* O vacancy with 2 N in place of 2 O beside it near the interface of monoclinic HfO2(001) on amorphous SiO2, distance to interface 1 = 0.2 Å, in m-HfO₂: HSE06 (remark: one site in one model; shallow levels aren't counted; involves a charge at which two N have bonded as N2 or its anion; the defect moves or rebonds away from this site; includes a wider rearrangement of the stack; its depth differs with its charge) stable charge state (E_F at VBM of monoclinic HfO₂) 6 e, stable charge with the Fermi level at the CBM of monoclinic HfO₂ -2 e